Computed values

When the gas-phase dissociation HCOOMe → CH2OCHO + H (parent molecule: methyl formate) is calculated with ωB97M-V//ωB97X-D3(BJ) (remark: not checked against measurements), the BDE(0 K) is 4.19 eV.

When the gas-phase dissociation MeCH=NH → CH3CHN + H (parent molecule: ethanimine) is calculated with r2SCAN-D4//ωB97X-D3(BJ) (remark: not checked against measurements), the BDE(0 K) is 3.60 eV.

When the As + CF3 dissociation channel of the isolated As(CF3) molecule is calculated with r2SCAN-D4//ωB97X-D3(BJ) (remark: not checked against measurements), the BDE(0 K) is 2.28 eV.

When the gas-phase dissociation Mo(O)Et → MoEt + O is calculated with B2GP-PLYP-D3(BJ)//ωB97X-D3(BJ) (remark: not checked against measurements), the BDE(0 K) is 6.28 eV.

We ran r2SCAN-D4//ωB97X-D3(BJ) on the gas-phase dissociation RuCp(CO)2 → RuCp(CO) + CO (remark: not checked against measurements) and found that its BDE(0 K) is 2.60 eV.

We ran B2GP-PLYP-D3(BJ)//ωB97X-D3(BJ) on the gas-phase dissociation InMe(OAc) → In(OAc) + CH3 (remark: not checked against measurements) and found that its BDE(0 K) is 0.62 eV.

We ran CCSD(T)//ωB97X-D3(BJ) on CH2Br2 → CH2Br + Br (gas phase) (remark: not checked against measurements) and found that its BDE(0 K) is 2.71 eV.

We ran PBE0-D3(BJ)//ωB97X-D3(BJ) on the loss of NH2 from RuCl(NH2) to give RuCl in the gas phase (remark: not checked against measurements) and found that its BDE(0 K) is 3.06 eV.